Calculated properties

At the DFT (r2SCAN) level, Hf4Ge5Sb3 (P4mm) shows a formation energy of -0.5 eV per atom.